Task: estimate the hybrid DFT (HSE06) result for the (11-20) facet of rhombohedral ZrVCN [R-3m] (film thickness 7.7 Å).
Answer: WF 3.0 eV

Q: What does DFT (r2SCAN) give for a (10-11) surface slab of Mo2W3Ta2 (thickness ≈ 11 Å, indices referred to the ordered cell, Ti substituted for the outermost Ta)?
A: The WF is 3.7 eV.

Q: What does hybrid DFT (HSE06) give for the (100) facet of tetragonal NbTi4N4 [I4/m] (film thickness 13.3 Å)?
A: The WF is 2.8 eV.

Task: estimate the optB88-vdW result for the (110) facet of tetragonal Pd2Nb [I4/mmm] (film thickness 4.7 Å).
Answer: WF 4.8 eV

Q: What does hybrid DFT (HSE06) give for the (110) surface of Ba5AuAg4 [P4/mmm] (8.5 Å film)?
A: The WF is 2.4 eV.

Q: What does AM05 give for the (10-10) facet of hexagonal Ag6CaSr2 [P6/mmm] (film thickness 14.1 Å)?
A: The WF is 2.8 eV.

Q: What does OFR2 give for the (311) facet of Pd (palladium) (film thickness 10.5 Å)?
A: The WF is 4.9 eV.
Measurements on Pd (Fm-3m) find a work function of 4.99 eV (value at 0 K, vacuum thermionic emission).

Task: estimate the DFT-PBEsol result for the (010) facet of orthorhombic CrV [Imma] (film thickness 8.1 Å).
Answer: WF 4.8 eV

Q: What does r²SCAN+SOC give for the (0001) surface of Ti2VMo2 [R-3m] (9.0 Å film)?
A: The WF is 3.5 eV.

Task: estimate the DFT (r2SCAN) result for the (10-10) facet of hexagonal Al6IrSi2 [P-62m] (film thickness 17.3 Å).
Answer: WF 3.8 eV

Task: estimate the DFT (r2SCAN) result for the (100) facet of tetragonal Cu3Rh [I4/mmm] (film thickness 7.3 Å).
Answer: WF 4.7 eV

Q: What does DFT-PBEsol give for the (11-20) facet of rhombohedral Ni3PtCo4 [R3m] (film thickness 3.8 Å)?
A: The WF is 4.7 eV.

Task: estimate the DFT-PBEsol result for a freestanding sheet of BiZnMg (remark: doubtful).
Answer: WF 3.9 eV

Task: estimate the DFT (r2SCAN) result for the (10-11) facet of rhombohedral Sn6AuPd8 [R-3] (film thickness 12.4 Å).
Answer: WF 4.5 eV

Task: estimate the DFT (r2SCAN) result for the (100) surface of La2Pd2Te [P4/mbm] (11.7 Å film).
Answer: WF 2.6 eV

Task: estimate the DFT-PBEsol result for the (10-10) surface of FeCo4 [P-3m1] (8.5 Å film).
Answer: WF 4.9 eV

Task: estimate the DFT-PBEsol result for the (10-10) facet of trigonal CoLa2Ba [P-3m1] (film thickness 10.5 Å).
Answer: WF 2.5 eV

Task: estimate the HSE06+D3(BJ) result for a sheet of TaSn4S5Se5 [Cm] (1 layer) (remark: doubtful).
Answer: WF 5.4 eV

Task: estimate the DFT-PBEsol result for the (10-10) facet of hexagonal In3RuY3Ge2 [P-62m] (film thickness 6.3 Å).
Answer: WF 3.5 eV

Task: estimate the DFT (r2SCAN) result for the (010) facet of orthorhombic CuAsTe3 [Cmc21] (film thickness 9.3 Å) (remark: doubtful).
Answer: WF 4.5 eV

Q: What does HSEsol give for the (001) facet of orthorhombic IrScY [Pnma] (film thickness 12.8 Å)?
A: The WF is 3.0 eV.

Q: What does optB86b-vdW give for the (110) facet of cubic IrZrScMg [F-43m] (film thickness 18.8 Å) (remark: doubtful: the cells may differ in a second way, such as a distortion that only some of them made, so their differences needn't come from the stated change)?
A: The WF is 3.2 eV.

Q: What does DFT (r2SCAN) give for a (100) surface slab of MoZrHf (approximately 8 Å thick, with Nb on the outermost Zr sites)?
A: The WF is 3.5 eV.

Q: What does DFT (r2SCAN) give for the (010) surface of CsRbAuP [Ama2] (19.0 Å film)?
A: The WF is 1.9 eV.